Simulation summary

Within r2SCAN (Freysoldt), threefold-coordinated oxygen vacancy adjacent to Nb and Sr in HfO₂ at Δμ(O) = −2 eV (remark: Fermi level 2 eV below the conduction edge) is found to have a ΔE_form of 3.00 eV.